{"compound": "Mo1 P1", "space_group": "No. 187", "system": "B hopping between interstitial positions, in the fastest direction, along [001], under 1 bar each of B2H6 and H2, as if the solution stayed dilute and no compound formed", "method": "RPBE + harmonic transition-state theory on rescaled r²SCAN geometries and vibrations", "remark": "not checked against measurements", "log10 of the permeability in atoms/(m s) (100 °C)": -13.5, "log10 of the permeability in atoms/(m s) (400 °C)": 4.8, "log10 of the permeability in atoms/(m s) (800 °C)": 13.4}
{"compound": "Co1 Si2", "space_group": "No. 225", "system": "P hopping between interstitial positions, at rest P takes a site of Co and pushes that atom out, under 1 bar of P2, as if the solution stayed dilute and no compound formed", "method": "r²SCAN+rVV10 + harmonic transition-state theory on rescaled r²SCAN geometries and vibrations", "remark": "not checked against measurements; reaching this path from the most stable site may cost more", "log10 of the permeability in atoms/(m s) (100 °C)": -20.9, "log10 of the permeability in atoms/(m s) (400 °C)": -3.6, "log10 of the permeability in atoms/(m s) (800 °C)": 4.5}